DFT results

r²SCAN predicts that an In atom (bonded to 6 O; 2.70 Å from the defect) at an O vacancy holding two H (charge +2; as one H on metal and a hydroxyl; the missing O was bonded to 1 In, 1 Ga and 2 Zn; nearest metals Ga at 1.8 Å, Zn at 2.1 Å, In at 2.3 Å, Zn at 2.5 Å and Zn at 3.3 Å) in a-InGaZnO<sub>4</sub> (cooling rate 270 K/ps) (remark: such values missed their lab check, which had only other elements; a learned potential made the glass) has a ¹¹⁵In NQCC (C_Q) of 248 MHz and an electric-field-gradient (EFG) asymmetry η of 0.35.